Calculated properties

| Crystal | Symmetry | Case | Theory | Remark | CQ(⁹¹Zr) [MHz] | net spin within the atom's Voronoi cell [electrons] |
|---|---|---|---|---|---|---|
| ordered Hf0.5Zr0.5O2 | No. 7 | aluminum–lanthanum defect pair (Al_Zr–La_Zr), polar orthorhombic phase, Hf and Zr in alternate (001) planes, charge -1, spin 1/2, about C1 symmetry, nucleus: Zr with 7 O at 2.06 to 2.22 Å, 2.15 Å from the atom with the most spin | DD-PBE0 on HSE06 geometries | this charge is never the stable one | -15.1 | -0.008 |
| m-zirconium(IV) oxide | - | calcium–tantalum defect pair (Ca_Zr–Ta_Zr), charge 0, spin 1/2, about C1 symmetry, nucleus: Zr with 7 O at 2.07 to 2.22 Å, 2.22 Å from the atom with the most spin | DD-PBE0 on HSE06 geometries | this charge is never the stable one | -29.7 | -0.014 |